{"compound": "MgScNS", "space_group": "P4/mmm", "method": "DFT (PBEsol)", "elastic constant C13 [GPa]": 50.70, "elastic constant C33 [GPa]": 210.6, "elastic constant C44 [GPa]": 76.62, "Poisson's ratio (Hill average)": 0.206, "longitudinal speed of sound in a polycrystal [km/s]": 8.536, "transverse speed of sound in a polycrystal [km/s]": 5.193}
{"compound": "ordered IrGa₀.₅Al₀.₅", "space_group": "No. 123", "method": "DFT (PBEsol)", "elastic constant C13 [GPa]": 224.1, "elastic constant C33 [GPa]": 297.1, "elastic constant C44 [GPa]": 105.4, "Poisson's ratio (Hill average)": 0.377, "longitudinal speed of sound in a polycrystal [km/s]": 4.792, "transverse speed of sound in a polycrystal [km/s]": 2.132}
{"compound": "ordered ZrRhAs₀.₅P₀.₅", "space_group": "No. 115", "method": "optB88-vdW", "elastic constant C13 [GPa]": 124.7, "elastic constant C33 [GPa]": 207.7, "elastic constant C44 [GPa]": 66.00, "Poisson's ratio (Hill average)": 0.339, "longitudinal speed of sound in a polycrystal [km/s]": 5.533, "transverse speed of sound in a polycrystal [km/s]": 2.731}
{"compound": "YAgTe₂", "space_group": "No. 164", "method": "HSE06 hybrid DFT", "elastic constant C13 [GPa]": 32.11, "elastic constant C33 [GPa]": 79.56, "elastic constant C44 [GPa]": 14.15, "Poisson's ratio (Hill average)": 0.336, "longitudinal speed of sound in a polycrystal [km/s]": 3.343, "transverse speed of sound in a polycrystal [km/s]": 1.663}
{"compound": "CaAl₂C₂", "space_group": "No. 164", "method": "DFT (PBEsol)", "elastic constant C13 [GPa]": 49.16, "elastic constant C33 [GPa]": 245.0, "elastic constant C44 [GPa]": 109.4, "Poisson's ratio (Hill average)": 0.164, "longitudinal speed of sound in a polycrystal [km/s]": 9.584, "transverse speed of sound in a polycrystal [km/s]": 6.077}
{"compound": "Bi2S2Te", "space_group": "C2/m", "method": "rVV10", "remark": "doubtful: it relaxed to a cell whose proportions differ from the given one's by over 8%", "elastic constant C13 [GPa]": 24.27, "elastic constant C33 [GPa]": 42.41, "elastic constant C44 [GPa]": 24.30, "Poisson's ratio (Hill average)": 0.267}
{"compound": "L10 VPt", "method": "DFT (PBEsol)", "elastic constant C13 [GPa]": 167.1, "elastic constant C33 [GPa]": 459.1, "elastic constant C44 [GPa]": 181.5, "Poisson's ratio (Hill average)": 0.255, "longitudinal speed of sound in a polycrystal [km/s]": 5.707, "transverse speed of sound in a polycrystal [km/s]": 3.271}
{"compound": "TiMoPt6", "space_group": "P4/mmm", "method": "DFT (PBEsol)", "elastic constant C13 [GPa]": 222.5, "elastic constant C33 [GPa]": 383.0, "elastic constant C44 [GPa]": 140.9, "largest spin moment on one atom [μB]": 1.058, "Poisson's ratio (Hill average)": 0.320, "longitudinal speed of sound in a polycrystal [km/s]": 4.817}
{"compound": "Ga2Al3N5", "space_group": "R3m", "method": "DFT (PBEsol)", "elastic constant C13 [GPa]": 84.38, "elastic constant C33 [GPa]": 420.0, "elastic constant C44 [GPa]": 97.39, "Poisson's ratio (Hill average)": 0.258, "Vickers hardness (empirical estimate) [GPa]": 17.12, "longitudinal speed of sound in a polycrystal [km/s]": 8.842}
{"compound": "AlSiO₃", "space_group": "No. 162", "method": "DFT (PBEsol)", "elastic constant C13 [GPa]": 73.41, "elastic constant C33 [GPa]": 239.7, "elastic constant C44 [GPa]": 58.95, "Poisson's ratio (Hill average)": 0.261, "longitudinal speed of sound in a polycrystal [km/s]": 9.327, "transverse speed of sound in a polycrystal [km/s]": 5.303}
{"compound": "LiInS₂", "space_group": "No. 115", "method": "DFT-LDA", "elastic constant C13 [GPa]": 36.60, "elastic constant C33 [GPa]": 51.69, "elastic constant C44 [GPa]": 22.84, "Poisson's ratio (Hill average)": 0.328, "longitudinal speed of sound in a polycrystal [km/s]": 4.417, "transverse speed of sound in a polycrystal [km/s]": 2.236}
{"compound": "NaAlSe₂", "space_group": "No. 166", "method": "BEEF-vdW", "elastic constant C13 [GPa]": 20.50, "elastic constant C33 [GPa]": 80.49, "elastic constant C44 [GPa]": 26.06, "Poisson's ratio (Hill average)": 0.231, "longitudinal speed of sound in a polycrystal [km/s]": 4.748, "transverse speed of sound in a polycrystal [km/s]": 2.810}
{"compound": "SrLaPSe", "space_group": "No. 160", "method": "DFT (PBEsol)", "elastic constant C13 [GPa]": 39.02, "elastic constant C33 [GPa]": 89.78, "elastic constant C44 [GPa]": 43.55, "Poisson's ratio (Hill average)": 0.244, "longitudinal speed of sound in a polycrystal [km/s]": 4.628, "transverse speed of sound in a polycrystal [km/s]": 2.693}
{"compound": "TaTiWMo", "space_group": "No. 99", "method": "DFT (PBEsol)", "elastic constant C13 [GPa]": 174.3, "elastic constant C33 [GPa]": 311.4, "elastic constant C44 [GPa]": 34.44, "Drude plasma energy (mean over directions) [eV]": 7.682, "Drude plasma energy (in the basal plane) [eV]": 7.652, "Drude plasma energy (along c) [eV]": 7.741}
{"compound": "Sc₆YInO₁₂", "space_group": "No. 148", "method": "HSEsol", "elastic constant C13 [GPa]": 146.6, "elastic constant C33 [GPa]": 264.9, "elastic constant C44 [GPa]": 81.02, "Poisson's ratio (Hill average)": 0.313, "longitudinal speed of sound in a polycrystal [km/s]": 8.024, "transverse speed of sound in a polycrystal [km/s]": 4.188}
{"compound": "Al3P2As", "space_group": "I-4m2", "method": "DFT (PBEsol)", "elastic constant C13 [GPa]": 61.98, "elastic constant C33 [GPa]": 120.4, "elastic constant C44 [GPa]": 56.62, "Poisson's ratio (Hill average)": 0.273, "Vickers hardness (empirical estimate) [GPa]": 6.614, "longitudinal speed of sound in a polycrystal [km/s]": 7.027}
{"compound": "ScZn2Al", "space_group": "P4/mmm", "method": "DFT (PBEsol)", "elastic constant C13 [GPa]": 67.32, "elastic constant C33 [GPa]": 125.5, "elastic constant C44 [GPa]": 70.32, "Drude plasma energy (mean over directions) [eV]": 6.110, "Drude plasma energy (in the basal plane) [eV]": 5.872, "Drude plasma energy (along c) [eV]": 6.559}
{"compound": "WTi₂Pt", "space_group": "No. 123", "method": "DFT-LDA", "elastic constant C13 [GPa]": 181.1, "elastic constant C33 [GPa]": 328.3, "elastic constant C44 [GPa]": 86.15, "Poisson's ratio (Hill average)": 0.327, "longitudinal speed of sound in a polycrystal [km/s]": 5.145, "transverse speed of sound in a polycrystal [km/s]": 2.611}
{"compound": "ordered Na₀.₅Li₀.₅InSe₂", "space_group": "No. 82", "method": "DFT (PBEsol)", "elastic constant C13 [GPa]": 28.10, "elastic constant C33 [GPa]": 34.24, "elastic constant C44 [GPa]": 15.38, "Poisson's ratio (Hill average)": 0.364, "longitudinal speed of sound in a polycrystal [km/s]": 3.190, "transverse speed of sound in a polycrystal [km/s]": 1.476}
{"compound": "BaLaTe₂", "space_group": "No. 166", "method": "vdW-DF-cx", "elastic constant C13 [GPa]": 39.92, "elastic constant C33 [GPa]": 63.42, "elastic constant C44 [GPa]": 42.27, "Poisson's ratio (Hill average)": 0.290, "longitudinal speed of sound in a polycrystal [km/s]": 3.625, "transverse speed of sound in a polycrystal [km/s]": 1.972}
{"compound": "ordered Rb₁.₅K₀.₅Se", "space_group": "No. 115", "method": "DFT (PBEsol)", "elastic constant C13 [GPa]": 10.12, "elastic constant C33 [GPa]": 27.66, "elastic constant C44 [GPa]": 6.30, "Poisson's ratio (Hill average)": 0.304, "longitudinal speed of sound in a polycrystal [km/s]": 2.875, "transverse speed of sound in a polycrystal [km/s]": 1.527}
{"compound": "Ta₂Mn", "space_group": "No. 139", "method": "DFT (PBEsol)", "elastic constant C13 [GPa]": 169.9, "elastic constant C33 [GPa]": 370.8, "elastic constant C44 [GPa]": 94.51, "Poisson's ratio (Hill average)": 0.314, "longitudinal speed of sound in a polycrystal [km/s]": 4.980, "transverse speed of sound in a polycrystal [km/s]": 2.591}
{"compound": "B₅N₄P", "space_group": "No. 82", "method": "r2SCAN meta-GGA", "elastic constant C13 [GPa]": 147.1, "elastic constant C33 [GPa]": 643.9, "elastic constant C44 [GPa]": 345.8, "Poisson's ratio (Hill average)": 0.133, "Vickers hardness (empirical estimate) [GPa]": 45.61, "longitudinal speed of sound in a polycrystal [km/s]": 14.60}
{"compound": "NaSnAs", "space_group": "R3m", "method": "DFT (PBEsol)", "elastic constant C13 [GPa]": 14.33, "elastic constant C33 [GPa]": 42.75, "elastic constant C44 [GPa]": 10.78, "Poisson's ratio (Hill average)": 0.261, "longitudinal speed of sound in a polycrystal [km/s]": 3.470, "transverse speed of sound in a polycrystal [km/s]": 1.974}